We ran optB88-vdW//rev-vdW-DF2 on Mo(321) with adsorbed SiHOC(CH₃)(CHC(CH₃)(O)) (remark: the same calculation in rev-vdW-DF2 missed its lab check) and found that its formation energy with CH₄(g), H₂O(g), SiH₄(g) and H₂(g) as reference species is 0.78 eV.